First-principles data

- TiBi2 (Fddd): HISS theoretical band gap 0.00 eV
- Ag3PdAu2Sn8 (Pm, no. 6): HSE06 theoretical band gap 0.00 eV